Calculated properties

r2SCAN predicts that NbKS3 (Pm-3m) has a density of 3.312 g/cm³, a mean distance to the nearest neighbour of 2.628 Å, a lattice constant a of 4.855 Å and a mean distance from the S site to its 2 nearest neighbours of 2.427 Å. MACE-MPA-0 (machine-learned potential) predicts that Pb2SO (Pmma) has a formation energy of -0.67 eV per atom. HSE06+D3 gives C7H6Bi2 (P21) (remark: doubtful) a hole mass (harmonic mean over directions) of 0.856 m_e. r2SCAN predicts that GaAlCuLiSe4 (Ama2) (remark: doubtful: it includes the strain energy of another functional's geometry) has an energy relative to the I-4 order of 0.995 meV/atom. r2SCAN predicts that CuZn3Au12 (Im-3m) ((001) plane strained biaxially by -2.4%) has a volume of 16.4 Å³ per atom. r2SCAN predicts that NbTi3C2N2 (R3m) (under uniaxial strain of -4.5% in the [11-20] direction) has a density of states within about 0.2 eV of the Fermi level of 0.353 states/eV per atom, an energy relative to the unstrained cell of 31.83 meV/atom and a uniaxial stress, positive in tension of -22.61 GPa. LAK gives CrRu3 (Pm-3m) (+2.4% uniaxial strain along [001]) a density of states within about 0.2 eV of the Fermi level of 1.066 states/eV per atom, a mean Fermi velocity of 4.377 10⁵ m/s, an energy relative to the unstrained cell of 5.844 meV/atom and a uniaxial stress, positive in tension of 5.655 GPa. MACE-MPA-0 (machine-learned potential) predicts that Ta2W2C3 (C2/m) has a volume of 11.9 Å³ per atom. LDA gives CoGe2 (P42/mnm) ((001) plane strained biaxially by +3%) a density of states within about 0.2 eV of the Fermi level of 0.612 states/eV per atom. QSGW gives TiSiO4 (Cmmm) a calculated band gap of 3.96 eV. HSE06 predicts that SnTi8 (I4/mmm) has a density of states within about 0.2 eV of the Fermi level of 0.691 states/eV per atom. r2SCAN gives Mo2W3Nb3 (Cmm2) (under uniaxial strain of +2% in the [100] direction) a volume of 16.7 Å³ per atom. LDA predicts that InSCl (R3m) has a volume of 26.0 Å³ per atom. Experiment gives AuNb3 (Pm-3n) a band gap of 0 eV (A15, a metal, no gap). LDA predicts that A15 AuNb3 has a calculated band gap of 0.00 eV. HSE06+D3 gives HCl (Pnma) (external pressure of 3 GPa) an electron effective mass of 0.80 electron masses. MACE-MPA-0 (machine-learned potential) gives α-B6O a formation energy of -0.78 eV per atom. HSE06+D3(BJ) gives PtNbS4 (P2/m) a calculated band gap of 0.00 eV. r2SCAN predicts that Ru6AgPt (P2/m) has a formation energy of 0.19 eV per atom. PBEsol gives vacancy-ordered double perovskite Cs2PtBr6 (Fm-3m) a Poisson's ratio (Hill average) of 0.255, a longitudinal speed of sound in a polycrystal of 1.946 km/s, a transverse speed of sound in a polycrystal of 1.117 km/s and an elastic Debye temperature of 114.8 K. PET-OMat-S (machine-learned potential) predicts that NiCo4Pd (P3m1) has a formation energy of 0.05 eV per atom. MACE-MPA-0 (machine-learned potential) predicts that Pd8Hf (I4/mmm) has a bulk modulus of 157 GPa. r2SCAN predicts that MoRbTeO6 (P312) has a volume of 16.9 Å³ per atom. PBEsol predicts that NiCo4Fe4Mn (P4mm) has a reflectance at 589 nm of 67.30 %, a refractive index at 589 nm of 3.130, an extinction coefficient at 589 nm of 4.607, a refractive index at 193 nm of 1.181 and an extinction coefficient at 193 nm of 1.889. LDA gives AuRb3Ge4 (Pmmn) (constrained to the Cs3AuGe4 lattice) (remark: doubtful) a hole mass (harmonic mean over directions) of 0.363 m_e. PBEsol gives NbP2 (C2/m) ((010) plane strained biaxially by -1%) a volume of 15.4 Å³ per atom. HSE03 predicts that PdHfSi (Pnma) ((001) plane strained biaxially by +3%) has a calculated band gap of 0.00 eV. PET-OMat-S (machine-learned potential) predicts that Ga4Ni3CoIr4Fe2Ti2 (Fmm2) has a volume of 13.3 Å³ per atom. PET-OMat-S (machine-learned potential) gives Ni2Ru4Lu5La (I4/mmm) an elastic constant C44 of 33.83 GPa, a Poisson's ratio (Hill average) of 0.314, a longitudinal speed of sound in a polycrystal of 3.841 km/s, a transverse speed of sound in a polycrystal of 2.002 km/s and an elastic Debye temperature of 250.4 K. r2SCAN gives V2TaHfO6 (R3) (external pressure of 10 GPa) a change in volume of -4.657 %. r2SCAN gives NbSrF6 (Fm-3m) (under uniaxial strain of -3.6% in the [110] direction) a volume of 21.1 Å³ per atom. MACE-MPA-0 (machine-learned potential) gives Al4RhLa2Ge2 (I4/mmm) a volume of 21.2 Å³ per atom. optB88-vdW gives Ca2Ga6SiGe (Amm2) a density of states within about 0.2 eV of the Fermi level of 0.257 states/eV per atom.